Simulation summary

SrCeCu<sub>2</sub>O<sub>4</sub> [C2/m, no. 12] by r2SCAN+U → mean atomic volume 17.2 Å^3/atom
MoI<sub>3</sub> [Pmmn, no. 59] by r2SCAN+rVV10 → mean atomic volume 36.0 Å^3/atom
Th<sub>2</sub>CdP<sub>2</sub>O<sub>2</sub> [P-4m2, no. 115], temperature: 300 by Boltzmann equation in r2SCAN → average lattice thermal conductivity at 300 K from the Boltzmann transport equation with r2SCAN 7.26 W/m·K, lattice thermal conductivity along the least conductive direction at 300 K (r2SCAN) 4.12 W/m·K, lattice thermal conductivity anisotropy κ<sub>max</sub>/κ<sub>min</sub> at 300 K (r2SCAN) 2.1, mean phonon Γ/ω (r2SCAN, 300 K) 1.6 %, off-diagonal share of the lattice thermal conductivity at 300 K from r2SCAN Boltzmann transport 1.93 %
La2MgC4 [P4/mbm] by r²SCAN → formation energy -0.17 eV/atom
B8 MgTe by HSEsol → ε<sub>∞</sub> 7.78, lowest optical phonon frequency at Γ 96 cm^-1, max. Gamma-point phonon frequency (incl. LO/TO splitting) 314 cm^-1
cubic AlP by DD-r2SCANH → DD-r²SCANH direct–fundamental gap difference E<sub>g</sub>,dir − E<sub>g</sub> 2.02 eV
Cs<sub>5</sub>NiO<sub>2</sub>(O<sub>2</sub>)<sub>2</sub> [P-1, no. 2] by r2SCAN+U → D<sub>calc</sub> 4.54 g/cm^3, energy above the lowest-energy combination of other phases 30 meV per atom
ScNbO<sub>4</sub> [I4<sub>1</sub>, no. 80] by HSE06 → formation energy -3.19 eV/atom